amorphous InGaZnO$_4$ cooled from the melt at 3 K/ps, Zn atom (bonded to 5 O at 2.00 to 2.30 Å), defect-free, quenched sample 8; r2SCAN (remark: such values missed their lab check; a learned potential made the glass); ⁶⁷Zn quadrupole coupling constant (C_Q): -20.5 MHz; asymmetry η$_Q$ of the quadrupole coupling tensor: 0.69